Calculated properties

Task: estimate the optB88-vdW//rev-vdW-DF2 result for the reaction 2 TiSi(s) + SiH2I2(g) → 3/2 TiSi2(s) + 1/2 TiI4(g) + H2(g) (remark: this method missed its lab check, putting depositions too far uphill).
Answer: ΔE_elec of reaction -0.37 eV, Δ_rG at 200 °C, p_i = 1 bar for every gas -0.61 eV, Δ_rG at 300 °C, p_i = 1 bar for every gas -0.66 eV and Δ_rG at 400 °C, p_i = 1 bar for every gas -0.70 eV

Q: What does DFT (PBEsol) give for Sn₂LaLi in Cmcm, orthorhombic (r2SCAN cell and atomic positions, with b > a > c)?
A: The Sharvin conductance per unit area through the (111) plane is 0.264 ×10¹⁵ S/m².

Q: What does DFT (PBEsol) give for Mo (bcc) sigma-5 (310)[001] symmetric tilt boundary containing Ag (solute concentration at the boundary of 1 atom/0.78 nm²) (remark: only its sign in r2SCAN was checked against measurements)?
A: The Rice-Wang change in cleavage work per impurity atom (negative when embrittling), impurity at its minimum-energy site on either cleaved surface is -1.75 eV.

Task: estimate the DFT (r2SCAN) result for Pca2₁ ZrO₂ with 3.12% Te on the cation sites (zero external stress, single Zr₃₁TeO₆₄ SQS cell, lowest-lying free (unconstrained) switching path found, 32-f.u. cell) (remark: not checked against measurements).
Answer: ΔE_sw (switching barrier) 45.4 meV per formula unit

Task: estimate the r2SCAN+rVV10 result for Al/Ta co-substituted ZrO₂ (monoclinic, P21/c) with cation fractions of 6.25% and 6.25%, respectively (zero pressure, one Zr₂₈Al₂Ta₂O₆₄ SQS).
Answer: β angle 98.9 deg and V/N_cation 34.55 Å^3

Q: What does HISS give for an Agᵢ center in quartz (silicon dioxide) in P3₂21, trigonal (overall spin moment 1 μB when the defect charge is 0, 0 μB when it is -1, metastable arrangement when it is 0) (remark: one charge is never the lowest (negative U); this method missed its lab check)?
A: The acceptor ionization energy (0/-1) is 4.69 eV and the (0/-1) defect level below the bottom of the conduction band is 4.28 eV.

Q: What does PBEsol ΔSCF on r2SCAN+rVV10 geometries give for an O atom (in C5H7O2; bonded to C, and to Ru of the surface; O-C 1.31 Å, O-surface Ru 2.03 Å) of the adsorbed product of the step Cu(acac)2 → Cu(acac)* + acac* on uncovered (0001) face of ruthenium (surface coverage 0.99 nm⁻²) (remark: not checked against measurements; the product may have lower forms)?
A: The O 1s CLS relative to O coordinated to 2 H in an isolated H₂O molecule, with the pre-adsorption surface work function added is -4.04 eV.

Q: What does HSE06 on r2SCAN geometries give for the monoclinic β polymorph of Ga₂O₃ (C2/m) with Ga-site Ce doping (site fraction 4.17%, dopant density 1.6×10²¹/cm³) (periodic neutral impurity centers of C_1h symmetry, 6 O in the first coordination shell, pristine r2SCAN lattice vectors, non-SOC calculation) (remark: not checked against measurements)?
A: The change in energy with doping of the lowest level split from the top of the valence band, for majority spin is -0.051 eV, the spectral weight of the lowest majority-spin VBM-derived level is 10 %, the change in energy with doping of the next-to-lowest level split from the top of the valence band, for majority spin is 0.012 eV and the spectral weight of the 2nd-lowest sublevel of the split VB edge for majority spin is 74 %.